Simulation summary

The 197Au Mössbauer spectrum of Ca3AuGa2 [Cmmm] was studied in r2SCAN, where its Mössbauer quadrupole splitting of gold equals 0.31 mm/s, its Vzz(Au) equals 2.86 ×10²¹ V/m² and its Au quadrupolar asymmetry parameter ηQ equals 0.45. Within r2SCAN, the 197Au Mössbauer spectrum of Ag14AuBi [Amm2] is found to have a Mössbauer quadrupole splitting of gold of -0.74 mm/s, a Vzz(Au) of -6.91 ×10²¹ V/m² and an Au quadrupolar asymmetry parameter ηQ of 0.24. The 197Au Mössbauer spectrum of Rb2AuSbBr6 [P1] was studied in r²SCAN+rVV10, where its Mössbauer quadrupole splitting of gold equals -3.80 mm/s, its Vzz(Au) equals -35.5 ×10²¹ V/m² and its Au quadrupolar asymmetry parameter ηQ equals 0.25. Within r2SCAN, the 197Au Mössbauer spectrum of Pd2AuBi2 [P4/mbm] is found to have a Mössbauer quadrupole splitting of gold of 1.99 mm/s, a Vzz(Au) of 18.8 ×10²¹ V/m² and an Au quadrupolar asymmetry parameter ηQ of 0.00. Within r2SCAN, the 197Au Mössbauer spectrum of Sc8PdAu2 [C2/m] is found to have a Mössbauer quadrupole splitting of gold of -2.01 mm/s, a Vzz(Au) of -18.6 ×10²¹ V/m² and an Au quadrupolar asymmetry parameter ηQ of 0.33. The 193Ir Mössbauer spectrum of Mg5IrPd4 [P4/mmm] was studied in r2SCAN, where its Mössbauer quadrupole splitting of iridium equals 1.13 mm/s, its Vzz(Ir) equals 7.32 ×10²¹ V/m² and its Ir quadrupolar asymmetry parameter ηQ equals 0.00. The 193Ir Mössbauer spectrum of Ca2MgIr2Al [Ibam] was studied in r2SCAN, where its Mössbauer quadrupole splitting of iridium equals 0.46 mm/s, its Vzz(Ir) equals 2.78 ×10²¹ V/m² and its Ir quadrupolar asymmetry parameter ηQ equals 0.65. The 193Ir Mössbauer spectrum of K3LiIrO4 [C2/c] was studied in r2SCAN, where its Mössbauer quadrupole splitting of iridium equals 8.11 mm/s, its Vzz(Ir) equals 52.5 ×10²¹ V/m² and its Ir quadrupolar asymmetry parameter ηQ equals 0.10. The 193Ir Mössbauer spectrum of Rh2IrPt2 [Immm] was studied in r2SCAN, where its Mössbauer quadrupole splitting of iridium equals -0.15 mm/s, its Vzz(Ir) equals -0.97 ×10²¹ V/m² and its Ir quadrupolar asymmetry parameter ηQ equals 0.31. Within r2SCAN, the 197Au Mössbauer spectrum of BaSrAu [Pbca] is found to have a Mössbauer quadrupole splitting of gold of -0.89 mm/s, a Vzz(Au) of -8.00 ×10²¹ V/m² and an Au quadrupolar asymmetry parameter ηQ of 0.52. Within r2SCAN, the 197Au Mössbauer spectrum of AgAu2O4 [I4_1/a] is found to have a Mössbauer quadrupole splitting of gold of 1.22 mm/s, a Vzz(Au) of 11.1 ×10²¹ V/m² and an Au quadrupolar asymmetry parameter ηQ of 0.46. The 197Au Mössbauer spectrum of Zr3AuS [Cmcm] was studied in r2SCAN, where its Mössbauer quadrupole splitting of gold equals -2.73 mm/s, its Vzz(Au) equals -23.6 ×10²¹ V/m² and its Au quadrupolar asymmetry parameter ηQ equals 0.76. Within r2SCAN, the 193Ir Mössbauer spectrum of Ca2IrCuAl [Imm2] is found to have a Mössbauer quadrupole splitting of iridium of -3.66 mm/s, a Vzz(Ir) of -22.2 ×10²¹ V/m² and an Ir quadrupolar asymmetry parameter ηQ of 0.66. Within r²SCAN+rVV10, the 193Ir Mössbauer spectrum of La4Ir2Br [R-3m] is found to have a Mössbauer quadrupole splitting of iridium of -1.66 mm/s, a Vzz(Ir) of -10.8 ×10²¹ V/m² and an Ir quadrupolar asymmetry parameter ηQ of 0.00. The 197Au Mössbauer spectrum of CsRbAuCl [R3m] was studied in r²SCAN+rVV10, where its Mössbauer quadrupole splitting of gold equals 0.20 mm/s, its Vzz(Au) equals 1.85 ×10²¹ V/m² and its Au quadrupolar asymmetry parameter ηQ equals 0.00. Within r2SCAN, the 193Ir Mössbauer spectrum of Rb2IrNb3O12 [R-3m] is found to have a Mössbauer quadrupole splitting of iridium of -2.41 mm/s, a Vzz(Ir) of -15.7 ×10²¹ V/m² and an Ir quadrupolar asymmetry parameter ηQ of 0.00. The 193Ir Mössbauer spectrum of Ir2Te3 [R-3c] was studied in r2SCAN, where its Mössbauer quadrupole splitting of iridium equals 0.68 mm/s, its Vzz(Ir) equals 4.38 ×10²¹ V/m² and its Ir quadrupolar asymmetry parameter ηQ equals 0.00. Within r²SCAN+rVV10, the 197Au Mössbauer spectrum of Sr8AuP5 [I-4] is found to have a Mössbauer quadrupole splitting of gold of -0.18 mm/s, a Vzz(Au) of -1.71 ×10²¹ V/m² and an Au quadrupolar asymmetry parameter ηQ of 0.00. Within r²SCAN+rVV10, the 197Au Mössbauer spectrum of PdAuBr4 [P-1] is found to have a Mössbauer quadrupole splitting of gold of 1.87 mm/s, a Vzz(Au) of 17.4 ×10²¹ V/m² and an Au quadrupolar asymmetry parameter ηQ of 0.29. Within r²SCAN+rVV10, the 197Au Mössbauer spectrum of BaAgAuGeSe4 [C2] is found to have a Mössbauer quadrupole splitting of gold of -3.81 mm/s, a Vzz(Au) of -35.8 ×10²¹ V/m² and an Au quadrupolar asymmetry parameter ηQ of 0.15. The 197Au Mössbauer spectrum of Y5Au2Si2 [Cmce] was studied in r2SCAN, where its Mössbauer quadrupole splitting of gold equals -2.18 mm/s, its Vzz(Au) equals -19.8 ×10²¹ V/m² and its Au quadrupolar asymmetry parameter ηQ equals 0.49. The 193Ir Mössbauer spectrum of Ir2ZnIn [P4/mmm] was studied in r2SCAN, where its Mössbauer quadrupole splitting of iridium equals 0.07 mm/s, its Vzz(Ir) equals 0.43 ×10²¹ V/m² and its Ir quadrupolar asymmetry parameter ηQ equals 0.00. The 193Ir Mössbauer spectrum of Y4IrPd2 [R-3m] was studied in r2SCAN, where its Mössbauer quadrupole splitting of iridium equals 0.50 mm/s, its Vzz(Ir) equals 3.21 ×10²¹ V/m² and its Ir quadrupolar asymmetry parameter ηQ equals 0.00. Within r2SCAN, the 193Ir Mössbauer spectrum of HfZr2Ir2In3 [Amm2] is found to have a Mössbauer quadrupole splitting of iridium of 3.85 mm/s, a Vzz(Ir) of 25.0 ×10²¹ V/m² and an Ir quadrupolar asymmetry parameter ηQ of 0.05.